Computed values

Formula	Space group	System	Functional	Remark	Result
HfZr2Pd4As4	P1	neutral Zr vacancy (5-fold site), 33-atom cell	r²SCAN	-	electronic DOS in a window of about ±0.4 eV centered on the Fermi energy 0.382 states/eV per atom
Sc2Hf3Zr3N8	Fmmm	-	HSE	-	calculated band gap 0.00 eV
AgCa₅	C2/m	-	HISS	-	electronic DOS in a window of about ±0.4 eV centered on the Fermi energy 0.784 states/eV per atom
Ga₃MgCa₄	P4/mmm	-	r2SCAN+SOC	-	electronic DOS in a window of about ±0.4 eV centered on the Fermi energy 0.433 states/eV per atom
Cs2TlMnCl6	Fm-3m	neutral Mn vacancy, 40-atom cell, from the pure elements	DFT-LDA	doubtful: it includes the strain energy of another functional's geometry	formation enthalpy 3.90 eV
RbLiZnO2	I-4m2	(100) surface, 5.2 Å film	r²SCAN	-	calculated minimum direct band gap 1.328 eV
TaNb2WMo4	P2/m	-	HSE	-	electronic DOS in a window of about ±0.4 eV centered on the Fermi energy 0.474 states/eV per atom; excess enthalpy over a mechanical mixture of P2/m TaNb₃Mo₄ and P2/m TaW₃Mo₄ -7.169 meV per atom
SrPt6Ga4	P-6m2	-	GGA-PBEsol	-	electronic DOS in a window of about ±0.4 eV centered on the Fermi energy 0.362 states/eV per atom
Bi₆TeO₁₂	R3̄	-	HSE	-	formation energy -1.11 eV atom⁻¹
AlB₂PAs₂	Imm2	-	GGA-PBEsol	-	calculated largest Eg near the Fermi energy 0.497 eV; calculated highest occupied to lowest unoccupied eigenvalue gap 0.497 eV
Hf6IrSb2	P31m	Bi substituting for Sb, 1 in 6	r²SCAN	-	electronic DOS in a window of about ±0.4 eV centered on the Fermi energy 0.568 states/eV per atom
K2PdF3Br	Amm2	(010) surface, 9.9 Å film	HSE	-	E_vac − E_CBM 3.20 eV
AgZrHf(100) surface	I4mm	4.8 Å film	r²SCAN	-	avg. NN distance rNN 2.890 Å; distance between the top and bottom atomic planes of the slab 3.599 Å; shortest interatomic distance 2.801 Å
Al₃Ga₇(110) surface	C2/m	7.7 Å film	GGA-PBEsol	-	electronic DOS in a window of about ±0.2 eV centered on the Fermi energy 0.359 states/eV per atom
SnSi₉	I4̄	neutral silicon monovacancy (V_Si) (site 2 of 3), 30-atom cell, Sn-rich	GGA-PBEsol	-	formation enthalpy 2.84 eV
Ga₅PSb₄(100) surface	Imm2	4.2 Å film	sX-LDA	-	calculated minimum direct band gap 1.682 eV
Zn₂BeMgO₄	I4̄2m	neutral zinc monovacancy (V_Zn), 40-atom cell	r²SCAN	-	mean radial shift ⟨Δr⟩ of the defect's first neighbours (negative if inward) 0.157 Å; largest host-atom relaxation distance 0.161 Å
Fe6Ga4Si3Ge5	Amm2	-	optPBE-vdW	doubtful: it includes the strain energy of another functional's geometry	excess enthalpy over a mechanical mixture of Cmcm Fe₃Ga₂Si₄ and Cmcm Fe₃Ga₂Ge₄ 13.56 meV per atom
Au₈Pd₂Y	-	(100) surface slab, about 7 Å thick (on the ordered crystal's own axes)	MVS	doubtful	electronic DOS in a window of about ±0.2 eV centered on the Fermi energy 0.386 states/eV per atom
ZnCaTeO₅(110) surface	C2/c	10.1 Å film	HISS+SOC	-	calculated minimum direct band gap 4.944 eV
Ga₆ZrHf	P4/mmm	neutral gallium monovacancy (V_Ga) (next to 8 Ga, 2 Hf and 2 Zr), 32-atom cell, from the pure elements	r²SCAN	doubtful	formation enthalpy 0.20 eV
Zr2NiGe2	C2/m	Cu substituting for Ni, 1 in 6	optB86b-vdW	doubtful: it includes the strain energy of another functional's geometry	ΔE_sub 0.71 eV
Zn₅Au(010) surface	P2₁/m	4.0 Å film	r²SCAN	-	avg. NN distance rNN 2.631 Å; distance between the top and bottom atomic planes of the slab 2.624 Å; shortest interatomic distance 2.624 Å
Zn₄CdMg₂O₇	R3m	neutral antisite magnesium on the zinc sublattice (Mg_Zn) (site 1 of 4), 42-atom cell, from the pure elements	r2SCAN+D3(BJ)-ATM	-	formation enthalpy -2.53 eV
RbCs₂AsF₆(110) surface	Fm3̄m	10.0 Å film	HISS+SOC	-	E_vac − E_VBM 6.47 eV
SrEuAu2Zn4Ge2	Amm2	-	r²SCAN	-	total magnetic moment per atom 0.69 μB per atom
NiTa₂Si₂	C2/m	-	PBEsol+DMFT	-	largest paramagnetic-state d-shell local moment at long times 0.033 μB; highest instantaneous on-site magnetic moment of the d electrons 0.973 μB; quasiparticle mass renormalization 1.041
V₂MgO₄	I4₁/amd	substitutional cadmium on the vanadium site (Cd_V), 1 in 8	r2SCAN+rVV10	doubtful: the smearing may have much effect on the result	total spin magnetic moment of the cell 1.2 μB
TiCoNi2Al2	Cmmm	(010) surface, 18.6 Å film	GGA-PBEsol	-	E_vac − EF 4.89 eV
Ga₂Au₂Sb(0001) surface	P6₃/mmc	19.2 Å film	MGGAC	doubtful	electronic DOS in a window of about ±0.2 eV centered on the Fermi energy 0.260 states/eV per atom
cobalt(II) telluride (CoTe)	P4/nmm	nanosheet, 2 layers	HSE	-	E_vac − EF 4.39 eV
MgH₄O₂At₂	C2/m	substitutional sulfur on the oxygen site (S_O), 1 in 8	r²SCAN	-	unit-cell edge length a 8.682 Å; lattice parameter b 9.707 Å; lattice constant c 4.334 Å; ⟨d⟩ from the doped site to its 2 NNs 1.355 Å; relative variation of the volume per atom 3.262 %